crystal	space group	theory	RI	birefringence Δn	experimental value
ferroelectric LiNbO3	-	r²SCAN, of the electrons alone	2.214	0.057	refractive index = 2.25 (approximate), size of the birefringence = 0.09 (single crystal, at 589 nm)
Zn3In2Ge3N8	Pc	r²SCAN, of the electrons alone, at long wavelengths	2.466	0.031	-